DFT results

the fourth intermediate in the aqueous cleavage of the Si-N bond of SiF2-NH in the ring SiF2NH(SiH2NH)2 (a cluster model of silicon nitride) by acid hydrolysis with H3O⁺ (3 further explicit waters, etchant at 1 mol/L, associative path; at this point: adduct) was studied in B3LYP-D4/C-PCM, where its internuclear distance of the scissile Si–N bond to the leaving group equals 1.752 angstrom, its length of the new Si-O bond equals 1.668 angstrom and its entering group–reaction centre–leaving group bond angle equals 122 degrees. the reaction Sc(C2H4)I2* → ScI2* + C2H4* on Al/Sc-terminated Al3Sc(111) was studied in r2SCAN+rVV10//rev-vdW-DF2 (remark: this method puts whole depositions too far uphill), where its Δ<sub>r</sub>E for separately adsorbed species equals 0.01 eV. Hf<sub>0.5</sub>Zr<sub>0.5</sub>O<sub>2</sub>:Sc (Pca2₁, 6.25% cation-site substitution, 1.56% of O sites vacant for charge balance) (ε = -1% (biaxial), (001) film, Hf<sub>15</sub>Zr<sub>15</sub>Sc<sub>2</sub>O<sub>63</sub> SQS supercell, uniform P reversal, oxygen moving across the cation planes via a Pbcm structure) was studied in DFT-LDA (remark: the same calculation in r2SCAN+rVV10 missed its lab check; real films switch at far lower fields), where its forward-switching intrinsic E<sub>c</sub>, from the steepest gradient of the energy–polarization path equals 20.0 MV/cm and its backward-switching intrinsic E<sub>c</sub>, from the steepest gradient of the energy–polarization path equals 19.3 MV/cm. Within HISS, interstitial Nb in Si (spin state with total moment 2 μB for defect charge +1 and 1 μB for defect charge 0) is found to have a ΔQ (+1/0) of 1.09 amu^½ Å and a largest atomic displacement between the +1 and 0 charge states of 0.07 angstrom. Substitutional O in cubic C (space group Fd-3m, cubic) (charge -1, spin 1/2, about Cs symmetry, nucleus: C with 4 C at 1.49 to 1.55 Å, 1.49 Å from the atom with the most spin) was studied in r2SCAN on HSE06 geometries (remark: in a test radical the isotropic part was over 25% off the all-electron value), where its isotropic ¹³C hyperfine coupling constant equals -18.5 MHz and its dipolar part of the ¹³C hyperfine interaction, (A∥ − A<sub>iso</sub>)/2 equals 1.11 MHz. gaseous Ni(CO)2(thf)⁺ (doublet, cation of: dicarbonyl(tetrahydrofuran)nickel) was studied in ωB97X-D3(BJ), where its Ni–C distance (center to ligand) equals 1.922 angstrom, its Ni–O distance (center to ligand) equals 1.928 angstrom, its angle between two Ni–C bonds equals 102 degrees, its narrowest C–Ni–O angle equals 127 degrees and its largest ∠C–Ni–O equals 131 degrees. One HF molecule in amorphous sp²-bonded BN (at one cell's bottleneck, centred 1.84 Å from the nearest atom of the undisturbed glass, closest contact H to N 1.88 Å) was studied in rev-vdW-DF2 on r2SCAN+rVV10 geometries (remark: not checked against measurements; the glass is a bond-switching model; for the intact gas, which may also react with the glass; the gas reacts beyond the saddle), where its permeation barrier (highest point on the lowest-barrier path through the glass, relative to the free gas) equals 2.34 eV and its energy barrier for diffusion along the easiest path through the glass (highest point minus lowest-energy site) equals 2.86 eV. The reaction PH3(g) → PH2* + H* (dissociative adsorption; PH2 goes to the Si atom and H to the Ge atom) at the two atoms of one dimer (bare Si and bare Ge) on otherwise hydrogen-covered silicon (001)-(2×1) surface (surface supercell of 2.36 nm²) was studied in rev-vdW-DF2//r2SCAN+rVV10 (remark: not checked against measurements), where its adsorption energy before reaction, E(adsorbed) − E(separated) equals -1.06 eV and its reaction energy relative to the separated reactants equals -1.83 eV. Ti at the Σ9 (221)[1-10] symmetric tilt grain boundary in fcc Rh (one solute atom per 0.87 nm²) was studied in r²SCAN (remark: this method missed its lab check), where its segregation energy at the most stable site, relative to a substitutional site in bulk Rh (negative = favorable segregation) equals -0.18 eV. tetragonal (P42/nmc) ZrO2 with Ti on 12.5% of the cation sites (clamped to the polar phase's (001) plane at -2% biaxial strain, in its own lowest orientation, one quasi-random Zr28Ti4O64 cell) was studied in r2SCAN+rVV10, where its theoretical density equals 6.023 g/cm³ and its effective infrared-active mode frequency equals 228 cm-1. interstitial O near the interface of amorphous Al2O3 on amorphous InGaZn4O7 (7.0 Å into the amorphous InGaZn4O7 from interface 2, bonded to 1 In + 3 Zn at charge +2, bonded to 1 Ga + 2 In + 1 Zn at charge -2) was studied in r²SCAN (remark: one site in one model; a metastable level in HSE06; the glass itself may hold the carrier; the defect moves or rebonds away from this site; the same calculation in HSE06 missed its lab check), where its E(0/-1) − E<sub>V</sub>, with E<sub>V</sub> of amorphous InGaZn<sub>4</sub>O<sub>7</sub> equals 0.73 eV. Within HSE06-D3//r2SCAN+rVV10, adsorbed SiBr<sub>4</sub> on a bare α-Al<sub>2</sub>O<sub>3</sub> (0001) surface (associative (non-dissociative) adsorption at 0.73 nm⁻²) (remark: not checked against measurements; at best metastable, as a reacted form is lower in r2SCAN+rVV10) is found to have an adsorbate binding energy E<sub>b</sub> (more negative = stronger binding) of -1.09 eV. the fifth intermediate in the aqueous cleavage of the Si-N bond of Si(NH2)3-NHSi(NH2)3 (a cluster model of silicon nitride) by acid hydrolysis with H3O⁺ (3 further explicit waters, etchant at 1 mol/L, associative path; at this point: adduct) was studied in B3LYP-D4/C-PCM, where its internuclear distance of the scissile Si–N bond to the leaving group equals 2.000 angstrom, its length of the new Si-O bond equals 1.661 angstrom and its entering group–reaction centre–leaving group bond angle equals 93 degrees. Within PBEsol on HSE06 geometries, a vacancy on the O sublattice in rutile TiO<sub>2</sub> (charge 0, spin 1, about C1 symmetry, nucleus: Ti with 6 O at 1.98 to 2.05 Å, 5.45 Å from the atom with the most spin) (remark: not checked against measurements) is found to have an e²qQ/h of ⁴⁷Ti of 12.6 MHz. Within r²SCAN, interstitial Cl in amorphous InGaZnO4 (cooled at 3 K/ps) (charge -1, as a chloride ion, with Cl bonded to Zn at 2.56 Å, In at 2.62 Å, In at 3.00 Å) (remark: a learned potential made the glass) is found to have a highest harmonic wavenumber of the defect with the host atoms frozen of 244 cm-1 and an AIM charge q(Cl) of that atom of -0.70 e. Within TASK on r2SCAN geometries, 4H-SiC (space group P6₃mc) with 0.781% of the Si atoms replaced by Sb (3.8×10²⁰ cm⁻³) (periodic supercell, dopant charge state q = 0, h site next to 4 C, undoped r2SCAN cell parameters, site point group 3m, SOC not included) (remark: the same calculation in HSE06 missed its lab check; another form is close in energy, and other methods may prefer it) is found to have a Fermi energy referenced to the VBM of 3.165 eV, an optical effective mass of the conduction electrons of 0.389 m0 and an intraband plasma frequency of 1.16 eV. Within r²SCAN, a substitutional F impurity at the O site in monoclinic WO<sub>3</sub> (space group P2<sub>1</sub>/c, monoclinic) (4e Wyckoff site, 2 W neighbours, mean distance 1.91 Å) is found to have a Bader charge of the F atom in charge state +1 of -0.73 e. Within r²SCAN, an In atom (with a share of the trapped electrons; neighbours O at 2.17, 2.19, 2.23 and 2.28 Å; nearest metal Zn at 2.66 Å; 1.89 Å from the defect) at an O vacancy (charge 0; the missing O was bonded to 1 In, 1 Ga and 2 Zn; nearest metals Zn at 1.6 Å, In at 1.9 Å, Zn at 2.3 Å, Ga at 2.5 Å and Zn at 3.2 Å) in amorphous oxide with a metal composition of In:Ga:Zn = 1:1:2 (remark: not checked against measurements; a learned potential made the glass; it may ionize in a larger cell; includes a lasting rearrangement of the glass; with the core hole its sign may differ) is found to have an In 1s BE shift (initial state only) vs. mean In BE of the defect-free film of 0.07 eV and an initial-state In 1s core-level binding energy shift relative to the same atom in the defect-free structure of 0.16 eV. Within harmonic transition-state theory on RPBE//rev-vdW-DF2, the dissociation of Mo(NH)Cl* into MoCl* and NH* on Mo/N-terminated β-Mo<sub>2</sub>N(001) is found to have a log₁₀ of the forward rate constant k<sub>f</sub> (s⁻¹) at 200 °C of 0.8, a log₁₀ of the forward rate constant k<sub>f</sub> (s⁻¹) at 300 °C of 3.0, a log₁₀ of the forward rate constant k<sub>f</sub> (s⁻¹) at 400 °C of 4.6 and a log10 of the backward rate constant in site⁻¹ s⁻¹ at 300 °C and unit coverages of 6.4. Within r2SCAN ΔSCF on r2SCAN+rVV10 geometries, a Br atom (bonded to Ge; one of 4 alike) of gaseous germanium tetrabromide (GeBr4) (one molecule in free space) is found to have a Br 3d5/2 core ionization energy (vacuum-level reference, calibrated using one measured peak) of 76.39 eV, a Br 3d5/2 binding energy shift relative to Br bonded to H in gas-phase HBr of -0.97 eV, a Br 3d5/2 BE shift, initial-state part (reference: Br bonded to H in gas-phase HBr) of 0.36 eV and a core-hole screening part of the Br 3d5/2 CLS relative to Br bonded to H in an isolated HBr molecule of -1.33 eV. P21/c-HfO<sub>2</sub> (polar-phase (001) in-plane lattice, ε<sub>∥</sub> = -3%, this phase in its lowest-energy epitaxial orientation) was studied in r2SCAN+rVV10, where its theoretical density equals 10.624 g/cm³ and its effective infrared-active mode frequency equals 371 cm-1. Within ωB97M-V//ωB97X-D3(BJ), the gas-phase reaction Rh(CH<sub>2</sub>CHCH<sub>2</sub>)<sub>3</sub> + HI → Rh(CH<sub>2</sub>CHCH<sub>2</sub>)<sub>2</sub>I + CH<sub>3</sub>CHCH<sub>2</sub> is found to have an Eckart tunneling correction factor for the highest transition state at 100 °C of 2.3, an Eckart tunneling correction factor for the highest transition state at 200 °C of 1.6, an Eckart tunneling correction factor for the highest transition state at 300 °C of 1.4 and an Eckart tunneling correction factor for the highest transition state at 400 °C of 1.3. Interstitial F in ferroelectric LiTaO<sub>3</sub> (space group R3c, rhombohedral) was studied in r2SCAN with HSE06 band edges (remark: a lower state may be missing; the host's gap is unsure; the carriers probably lie mostly on the host's atoms; the guest may have taken a host atom's site), where its (3+/2+) triple donor level above the valence band equals 1.23 eV, its (3+/2+) triple donor level below the conduction band equals 4.21 eV, its (2+/1+) double donor level above the valence band equals 1.49 eV, its (2+/1+) double donor level below the conduction band equals 3.94 eV, its (1+/1-) transition level above the valence band equals 2.34 eV and its (1+/1-) transition level below the conduction band equals 3.10 eV. Within rev-vdW-DF2 on r2SCAN+rVV10 geometries, the reaction Al-O + NH3 → Al-NH2 + H-O of one molecule with one Al-O bond in amorphous Zr2Al2O7 (at one 1.83 Å bond picked for a low transition state, with the attacked Al bonded to 5 O, and the leaving O to 2 Al and 1 Zr at angles of 111° and 127° to the bond) (remark: not checked against measurements; a learned potential made the glass; the search is unsure in glasses with a metal) is found to have a reactant complex energy with respect to the isolated molecule and the empty glass of -0.12 eV.